Computed values

V_As near the In0.5Al0.5As/In0.5Ga0.5As(001) interface, with the In0.5Al0.5As pseudomorphic, 9.5 Å from interface 2 on the In0.5Ga0.5As side, at a site with 2 Ga and 2 In nearest neighbours
functional: HSE
remark: one site in one model; one charge is only metastable; this method missed its lab check; includes rebonding
ΔQ (+3/+1): 18.0 amu^½ Å

a-InGaZnO (In:Ga:Zn = 3:2:1), Ga atom (with a share of the trapped electrons; neighbours O at 1.86, 1.87 and 1.89 Å; nearest metal In at 2.53 Å; 1.68 Å from the defect) at an O vacancy holding one H (charge -1; as H on metal; the missing O was bonded to 2 In and 1 Ga; nearest metals Ga at 1.7 Å, In at 1.8 Å, In at 2.2 Å, Ga at 3.1 Å and Ga at 3.4 Å)
functional: LAK on r2SCAN geometries
remark: such values missed their lab check; a learned potential made the glass; it may ionize in a larger cell; metals trap two of the electrons, and in HSE06 such forms are almost never as stable as charge +1
C_Q (e²qQ/h) of ⁷¹Ga: -12.8 MHz
ηQ: 0.22

alpha-GaN, Li_Ga-Si_Ga associate, ground-state structure at each charge state q
functional: r²SCAN
remark: not checked against measurements
V_rel (q = +1, EF = VBM): -3.9 Å³
charge-state +1 relaxation volume, Fermi level pinned to the conduction band edge: 1.8 Å³
change in formation energy per unit tensile biaxial strain in the (001) plane for charge state +1 with the Fermi level at the valence band maximum: 12 meV/%
dE_f/dε for uniaxial stress ∥ [100] (ε > 0 in tension, q = +1, EF = E_VBM, min. over orientations): -30 meV/%
upper limit over orientations of the formation energy vs. tensile strain slope, uniaxial stress along [100], charge +1, Fermi energy at the valence band edge: 39 meV/%

hydroxylated α-quartz SiO2(0001) with 9.7 geminal silanols per nm², etch step (*O)2Si(OH)2 + HF(g) + NH3(g) → (*O)SiF(OH)2 + *OH + NH3(g) (HF breaking the Si-O back bond, with NH3 as the proton's relay), periodic surface cell, 1.44 nm² in area
functional: transition-state theory on ωB97M-V//r2SCAN+rVV10
remark: r2SCAN+rVV10 missed its lab check on barriers; a lower path may exist; the products lie above the transition state
log10 of the kinetic constant in s⁻¹ for the adsorbed molecule passing over the barrier at 25 °C: -12.7
log10 of the kinetic constant in s⁻¹ for the adsorbed molecule passing over the barrier at 250 °C: -1.8
log10 of the kinetic constant in s⁻¹ for the adsorbed molecule passing over the barrier at 600 °C: 4.0